Calculated properties

Compound, Symmetry, Case, Method, Remark, Result
tetragonal MnLiAs, P4/nmm, "neutral Li antisite on the As site, 24-atom cell", r²SCAN, -, total magnetization of the cell 0.000 Bohr magnetons; maximum local spin moment 3.810 Bohr magnetons
PbCdSSe, R3m, "neutral Pb vacancy, 28-atom cell", r2SCAN+rVV10, doubtful, total magnetization of the cell 0.000 Bohr magnetons
orthorhombic AlB₃N₄, Amm2, "neutral vacancy on the N sublattice (next to 4 B), 48-atom cell", GGA-PBEsol, -, total magnetization of the cell 1 Bohr magnetons; maximum local spin moment 0.104 Bohr magnetons
monoclinic SnAl₆ZnN₈, Pm, "neutral vacancy on the N sublattice (site 2 of 6), 32-atom cell", GGA-PBE, doubtful, total magnetization of the cell 0.407 Bohr magnetons; maximum local spin moment 0.037 Bohr magnetons
Ge3N4, I-43d, "C substituting for N, 12.5% C", GGA-PBEsol, "doubtful: the moment doesn't fit the electron count, so bands are partly filled on this k-mesh", total magnetization of the cell 0.662 Bohr magnetons; maximum local spin moment 0.166 Bohr magnetons
monoclinic Zn₃Cd₂S₅, Cm, "Ga atom occupying a Cd lattice site (site 1 of 2), 1 in 6", GGA-PBE, "doubtful: the moment doesn't fit the electron count, so bands are partly filled on this k-mesh", total magnetization of the cell 0.778 Bohr magnetons; maximum local spin moment 0.166 Bohr magnetons
rhombohedral Mg₂AsI, R3m, "neutral vacancy on the As sublattice, 28-atom cell", GGA-PBE, "doubtful: the moment doesn't fit the electron count, so bands are partly filled on this k-mesh", total magnetization of the cell 0.750 Bohr magnetons; maximum local spin moment 0.019 Bohr magnetons
rhombohedral Zn₃HgCdS₅, R3m, "Ga atom occupying a Zn lattice site (site 1 of 3), 16.7% Ga", GGA-PBEsol, doubtful, total magnetization of the cell 0.102 Bohr magnetons; maximum local spin moment 0.028 Bohr magnetons
tetragonal CaLi₂SiO₄, I-42m, "neutral Ca antisite on the Li site, 32-atom cell", r²SCAN, -, total magnetization of the cell 1 Bohr magnetons; maximum local spin moment 0.219 Bohr magnetons
tetragonal CsAs₄F₁₃, I-4, "S atom occupying a F lattice site (site 2 of 4), 1 in 26", GGA-PBE, -, total magnetization of the cell 1 Bohr magnetons; maximum local spin moment 0.525 Bohr magnetons
Mn2Co2N, Cmmm, "O substituting for N, 1 in 5", HSE03, -, total magnetization of the cell 49.74 Bohr magnetons; maximum local spin moment 3.068 Bohr magnetons
orthorhombic Sn₂GeSiO₈, Cmm2, "Bi atom occupying a Sn lattice site (site 1 of 2), 1 in 8", PBE+D3(BJ), "doubtful: the moment doesn't fit the electron count, so bands are partly filled on this k-mesh", total magnetization of the cell 0.594 Bohr magnetons; maximum local spin moment 0.215 Bohr magnetons